Calculated properties

compound & symmetry & system & functional & remark & smallest-magnitude principal value of the ²⁹Si hyperfine tensor [MHz] & ²⁹Si hyperfine parameter A$_2$ (principal values ordered by magnitude) [MHz] & largest-magnitude principal value of the ²⁹Si hyperfine tensor [MHz] \\
\hline
4H-SiC & - & vacancy-vacancy pair (V$_{\mathrm{C}}$–V$_{\mathrm{Si}}$), 4H polytype, charge -3, spin 1/2, on the hexagonal site of C and the quasi-cubic site of Si, about Cs symmetry, nucleus: Si with 4 C at 1.88 Å, 3.06 Å from the atom with the most spin, mean of 2 alike & DFT-HSE06 & the isotropic part lacks core polarization & -22.4 & -23.1 & -29.3 \\
Si & - & Pt-C pair (Pt$_{\mathrm{Si}}$–C$_{\mathrm{i}}$), charge -1, spin 1/2, about Cs symmetry, nucleus: Si with 1 C at 1.87 Å, 3 Si at 2.30 to 2.51 Å and 1 Pt at 2.40 Å, 1.87 Å from the atom with the most spin, mean of 2 alike & DFT-HSE06 & the isotropic part lacks core polarization & 26.7 & 28.8 & 29.1 \\
β-Si$_3$N$_4$ & - & C-C pair (C$_{\mathrm{N}}$–C$_{\mathrm{Si}}$), charge 0, spin 1/2, on the N site with 3 Si at a mean 1.73 Å, about Cs symmetry, nucleus: Si with 3 N at 1.72 to 1.75 Å and 1 C at 1.86 Å, 1.86 Å from the atom with the most spin & DFT-HSE06 & the isotropic part lacks core polarization & 37.7 & 41.6 & 44.0 \\
zinc-blende Si$_{0.5}$Ge$_{0.5}$ & - & B-vacancy pair (B$_{\mathrm{Si}}$–V$_{\mathrm{Si}}$), an ordered alloy, charge -1, spin 1, about Cs symmetry, nucleus: Si with 4 Ge at 2.40 to 2.43 Å, 5.74 Å from the atom with the most spin, mean of 2 alike & DFT-HSE06 & the isotropic part lacks core polarization & -9.80 & -10.7 & -19.8 \\
HfSiO$_4$ & I4$_1$/amd & O monovacancy, charge -1, spin 1/2, about Cs symmetry, nucleus: Si with 4 O at 1.59 to 1.64 Å, 3.16 Å from the atom with the most spin & DFT-HSE06 & this charge is never the stable one; the isotropic part lacks core polarization & -23.5 & -24.0 & -29.2 \\
alpha-quartz SiO$_2$ & - & Au interstitial, charge +2, spin 1/2, about C2 symmetry, nucleus: Si with 4 O at 1.57 to 1.70 Å, 2.91 Å from the atom with the most spin, mean of 2 alike & DFT-HSE06 & the isotropic part lacks core polarization & 3.43 & 3.80 & 4.79 \\